MACE-MPA-0 (machine-learned potential) gives aluminum substituting for zinc (Al$_\text{Zn}$) in orthorhombic ZnMg$_{2}$CdO$_{4}$ (Amm2) (1/4 substitution) a substitution energy E$_{sub}$ of -3.05 eV.